- InGaZnO4 in a low-density amorphous state at 4.75 g/cm³, Zn atom (neighbours O at 1.92, 2.00 and 2.08 Å; H at 1.67 Å; nearest metal Ga at 2.95 Å; 1.67 Å from the defect) at interstitial H (charge -1; as H on metal; nearest metals Zn at 1.7 Å, In at 2.1 Å, Zn at 2.9 Å, In at 2.9 Å and Ga at 3.3 Å): HSE06 ΔSCF on r2SCAN geometries (remark: not checked against measurements; a learned potential made the glass; usually not the lowest form at this charge; without the cell's charged background, about 0.2 eV higher per unit of positive charge) Zn 2p XPS binding energy shift vs. the mean over Zn atoms in the defect-free film -0.22 eV